When Fe₅Ir (C2/m, no. 12) is calculated with MACE-MPA-0 (machine-learned potential) (remark: without LO-TO splitting), the highest zone-center phonon frequency is 266 cm⁻¹.
When ilmenite-type ZnTiO3 (R-3) (+2.4% biaxial strain in the (0001) plane, other dimensions held) is calculated with SG4, the energy relative to the unstrained cell is 17.00 meV/atom and the mean in-plane stress, positive in tension is 10.85 GPa.
We ran vdW-DF2 on Ni₆Ga₄AlIn (I4/mmm, no. 139) (remark: doubtful: it includes the strain energy of another functional's geometry) and found that its formation energy is -0.01 eV per atom.
We ran PBEsol on Ni₅Ge (Cmmm, no. 65) and found that its net magnetic moment is 0.13 μB per atom.